crystal; case; theory; remark; E_mix (reference: GaSe and AlSe sheets of the same type) [meV atom⁻¹]
Al5GaSe6; two-dimensional crystal; PET-MAD-S 1.6 (machine-learned potential); doubtful: the cell and its end members may not have kept one structure; -3.900